the reaction Ir(EtCp)(cod)* → Ir(cyclo[C(CHCH3)CHCHCHCH])(cod)* + H* on Ir(211) precovered with 7.7 CO per nm², 1.82 nm² cell, cod: 1,5-cyclooctadiene; harmonic transition-state theory on r2SCAN+rVV10//rev-vdW-DF2 (remark: the same calculation in rev-vdW-DF2 missed its lab check on clean surfaces' barriers; may be too fast, as any rise to the separated fragments isn't counted); log10 of the forward rate coefficient in s⁻¹ at 200 °C 8.5; log10 of the forward rate coefficient in s⁻¹ at 300 °C 9.2; log10 of the forward rate coefficient in s⁻¹ at 400 °C 9.8
hexagonal La2O3, O_i-O_i complex, charge -1, spin 1/2, about C1 symmetry, nucleus: La with 8 O at 2.34 to 2.87 Å, 2.71 Å from the atom with the most spin; r2SCAN on HSE06 geometries (remark: this charge is never the stable one); Voronoi spin population of the atom -0.005 electrons
amorphous In-Ga-Zn oxide (In:Ga:Zn = 2:3:1), Ga atom (bonded to 5 O; 3.89 Å from the defect) at interstitial H (charge +1; as a hydroxyl; nearest metals Ga at 2.4 Å, Ga at 2.6 Å, In at 2.7 Å, Ga at 2.8 Å and Ga at 3.0 Å); LAK on r2SCAN geometries (remark: such values missed their lab check; a learned potential made the glass); ⁷¹Ga quadrupole coupling constant (C_Q) 11.5 MHz
rock-salt MgO, Rh_Mg, charge -1, spin 1, about Oh symmetry, nucleus: O with 5 Mg at 1.97 to 2.09 Å and 1 Rh at 2.28 Å, 2.28 Å from the atom with the most spin, mean of 6 alike; HSE06; p-orbital spin population in the atom's PAW sphere 0.044 electrons
a bilayer of SnSSe (S-Sn-Se from the bottom) on SnS2 sliding from AbC AcB to AbC BaC stacking, sites lettered from the bottom, anions in capitals, strained to a common lattice; r2SCAN+rVV10 (remark: not checked against measurements); E_bind in the AbC BaC configuration 15.60 meV/Å²; barrier height for sliding out of AbC BaC stacking 19.15 meV per unit cell; sliding barrier per unit area out of AbC BaC stacking 1.620 meV/Å²; barrier height for sliding out of AbC AcB stacking 16.05 meV per unit cell; peak interlayer shear stress out of AbC BaC stacking 375 MPa
missing N atom near the interface of an Al2O3 film on Al0.25Ga0.75N(0001), 3.5 Å into the Al0.25Ga0.75N from interface 2, the N face, (000-1), of Al0.25Ga0.75N against Al2O3, at a site bonded to 4 Ga; HISS (remark: one site in one model; not converged with the cell's size; the same calculation in HSE06 missed its lab check); E_t − E_v (+3/+1), Al0.25Ga0.75N 1.53 eV
bare (0001)-oriented rhenium surface, ordered monolayer of the thiol C12H26S (R-SH → RS* + ½ H2, R = dodecyl); r2SCAN+rVV10 on rev-vdW-DF2 geometries (remark: this kind of calculation missed its lab check); molecular areal density of lowest energy per molecule (candidates 3.81, 4.36 and 5.08) 3.81 molecules/nm²
aqueous conversion of [Cd(C4H5O6)(H2O)6]⁺ (capped trigonal prismatic, singlet, ligand bound by 1 carboxyl O, protonated at alcohol O ×2 and carboxyl O) to [Cd(C4H5O6)(H2O)5]⁺ (octahedral, singlet, ligand bound by 1 carboxyl O, protonated at alcohol O ×2 and carboxyl O), balanced by liquid water; ligand, in any protonation state: L-tartrate; PBE0-D3(BJ)/SMD//B3LYP-D4 with no outer waters (remark: not checked against measurements); standard ΔG at 25 °C -21.4 kJ mol⁻¹